compound, space group, system, experimental value, functional, remark, result
(100) ZnCoIr₂ surface, I4̄m2, 5.5 Å slab, -, LDA, -, density of states within about 0.2 eV of the Fermi level 1.562 states/eV per atom; spin polarisation near the Fermi level -31.20 %; largest spin moment on one atom 1.454 μB
Cs2AgBiCl6, I4/m, "(100) surface, 15.1 Å film", -, SG4, -, electron affinity 3.86 eV
Cu3VS3Te, R3m, "Bi substituting for Te, 1 in 4", -, r²SCAN, -, computed widest gap near the Fermi level 0.695 eV; computed gap between filled and empty levels 0.000 eV
(112̄0) CrCsSe₂ surface, R3̄m, 5.8 Å slab, -, PBEsol, doubtful, work function 2.94 eV
stannite ZnCu₂SiTe₄, -, "vanadium on the Zn site, 1 out of 5", "undoped ZnCu2SiTe4 (tetragonal, I-42m): band gap 1.47 eV", r²SCAN0, "doubtful: the run may have ended in a false, metastable or unconverged electronic or spin state", computed widest gap near the Fermi level 0.977 eV; net spin moment of the cell 1 μB; largest spin moment on one atom 2.258 μB
(100) LiNaTe surface, P4/nmm, 6.7 Å slab, -, HSE06, -, computed smallest direct gap 2.494 eV
Bi₂LaBa₇Se₄, P1, dopants far apart, -, WC, -, density of states within about 0.4 eV of the Fermi level 0.701 states/eV per atom
(010) CsClF₂ surface, Pnnm, 7.6 Å slab, -, LDA, -, ionization potential 6.97 eV